formula, symmetry, case, method, remark, ¹⁷⁷Hf Fermi contact hyperfine interaction [MHz], ¹⁷⁷Hf dipolar HFC A_dip (A∥ = A_iso + 2A_dip) [MHz]
hafnium dioxide, "Pca21, orthorhombic", "F at the O position neighboring Sc at the Hf position, charge -1, spin 1/2, on the O site with 3 Hf at a mean 2.10 Å, about C1 symmetry, nucleus: Hf with 7 O at 2.04 to 2.26 Å, 5.93 Å from the atom with the most spin", r²SCAN on HSE06 geometries, "hardly checked against measurements for such a metal; this charge is never the stable one; the electron may be partly the host's own; the orbital term is left out, and may be large; the isotropic part lacks core polarization", 14.2, 0.36